Task: estimate the hybrid DFT (HSE06) result for W3Rh5 in Amm2 (at 1.5 GPa).
Answer: volume 14.1 Å³/atom

Q: What does MACE-MPA-0 (machine-learned potential) give for MgY3O in Pm-3m?
A: The bulk modulus is 73 GPa.